First-principles data

When the recoil ejection of W from the surface of clean W(211) (topmost W atom kicked along the outward surface normal, bonded by 8 W-W bonds, 0.98 nm² supercell, T = 0 K) is calculated with r²SCAN, the mean length of its W-W bonds to the surface (before the kick) is 2.81 Å, the Bader charge of the kicked W (before the kick) is -0.16 e and the mean Bader charge of the W bonded to it (before the kick) is 0.02 e.